monoclinic Ag3Au3Sn2 (#12) was studied in r²SCAN, where its average volume per atom equals 19.3 Å^3/atom.

Pu3PO3 (R-3) was studied in r²SCAN, where its magnetisation μ_0M equals 1.31 T and its spin polarisation at the Fermi level equals 100 %.

Within r²SCAN+rVV10, BiMnSe2Br (C2/m) is found to have a magnetic moment of 0.00 μB/atom.

Within r²SCAN, ScNbSi2 (P2/c) is found to have a N(E_F) of 0.38 per eV per atom.